Computed values

When a 6-atom Nb cluster on Pt(111) (lowest flat-lying form) is calculated with r2SCAN+rVV10 (remark: the program warned about an electronic state), the shortest Nb-Nb distance within the cluster is 2.58 Å, the shortest distance to a surface Pt atom is 2.43 Å, the net Bader charge on the cluster is 4.34 e, the net Hirshfeld spin moment on the cluster is 1.7 μB and the adhesion energy against the free cluster frozen in this shape (positive if bound) is 23.91 eV. When a 5-atom Nb cluster on θ-TaN(0001), with a full layer of NH in the places of the next N (lowest heaped or upright form) is calculated with DFT-PBEsol (remark: the heaped form may be barely stable, or a saddle; an idealized termination), the shortest Nb-Nb distance within the cluster is 2.12 Å, the shortest distance to a surface N atom is 2.03 Å, the net Bader charge on the cluster is 2.51 e, the net Hirshfeld spin moment on the cluster is 0.0 μB and the adhesion energy against the free cluster frozen in this shape (positive if bound) is 10.42 eV. When a 5-atom Nb cluster on a free monolayer of MoS2, with one top S in 16 missing (lowest flat-lying form) is calculated with r2SCAN+rVV10 (remark: the flat form isn't level), the shortest Nb-Nb distance within the cluster is 2.46 Å, the shortest distance to a surface S atom is 2.29 Å, the net Bader charge on the cluster is 3.05 e, the net Hirshfeld spin moment on the cluster is 2.1 μB and the adhesion energy against the free cluster frozen in this shape (positive if bound) is 10.80 eV. We ran r2SCAN+rVV10 on Nb_2 cluster on monolayer MoSe2 (minimum-energy surface-parallel geometry) and found that its shortest Nb-Nb distance within the cluster is 2.31 Å, its shortest distance to a surface Se atom is 2.44 Å, its net Bader charge on the cluster is 1.33 e, its net Hirshfeld spin moment on the cluster is 1.2 μB and its adhesion energy against the free cluster frozen in this shape (positive if bound) is 2.70 eV. When a 4-atom Nb cluster on bare NiAl(110) (lowest flat-lying form) is calculated with r2SCAN+rVV10, the shortest Nb-Nb distance within the cluster is 2.45 Å, the shortest distance to a surface Ni atom is 2.44 Å, the net Bader charge on the cluster is 0.28 e, the net Hirshfeld spin moment on the cluster is 0.0 μB and the adhesion energy against the free cluster frozen in this shape (positive if bound) is 10.78 eV. We ran r2SCAN+rVV10 on a 3-atom Nb cluster on monolayer 1T-HfS2 (lowest heaped or upright form) (remark: the program warned about an electronic state) and found that its shortest Nb-Nb distance within the cluster is 2.50 Å, its shortest distance to a surface S atom is 2.37 Å, its net Bader charge on the cluster is 1.80 e, its net Hirshfeld spin moment on the cluster is 2.1 μB and its adhesion energy against the free cluster frozen in this shape (positive if bound) is 6.88 eV.